1. calcium orthogermanate [#40], on the lattice of Sr2GeO4: HSE06+BSE refractive index at 589 nm including excitonic effects 1.911
2. HfZrO4 [P4/nmm]: HSE06+BSE refractive index at 589 nm including excitonic effects 2.236
3. KAlSe2 [#122], at 2 GPa: G0W0+BSE refractive index at 589 nm including excitonic effects 2.291
4. zinc bromide [#122]: G0W0+BSE refractive index at 589 nm including excitonic effects 1.941; vs experiment: ZnBr2 (I41/acd): refractive index 1.818 (at 589 nm)
5. CdSc2SnO6 [R3]: G0W0+BSE refractive index at 589 nm including excitonic effects 2.192
6. Pb3Cl4Br2 [#164]: HSE06+BSE refractive index at 589 nm including excitonic effects 2.420
7. Sc2GeO4 [#227]: HSE06+BSE refractive index at 589 nm including excitonic effects 2.484
8. CdGeTeO6 [#149]: HSE06+BSE refractive index at 589 nm including excitonic effects 1.984
9. wurtzite magnesium telluride: HSE06+BSE refractive index at 589 nm including excitonic effects 2.778
10. CdB2O3F2 [#157]: HSE06+BSE refractive index at 589 nm including excitonic effects 1.814
11. PbCl2-type cadmium fluoride, +3% biaxial strain in the (010) plane: HSE06+BSE refractive index at 589 nm including excitonic effects 1.727; vs experiment: unstrained CdF2 (Fm-3m): refractive index 1.57 (single crystal, at 1064 nm)
12. K2TeBrCl5 [#107], +2.4% uniaxial strain along [100]: G0W0+BSE refractive index at 589 nm including excitonic effects 1.986
13. MgLa2SnO6 [#148]: G0W0+BSE refractive index at 589 nm including excitonic effects 2.072
14. GaSF [#156], at 2 GPa: G0W0+BSE refractive index at 589 nm including excitonic effects 2.094
15. hafnium oxide [#60], -1.5% uniaxial strain along [001]: G0W0+BSE refractive index at 589 nm including excitonic effects 2.143; vs experiment: unstrained HfO2 (phase not stated): refractive index 1.95 (infrared)
16. ordered Mg0.5Zn0.5S [#26], -1.2% uniaxial strain along [010]: HSE06+BSE refractive index at 589 nm including excitonic effects 2.403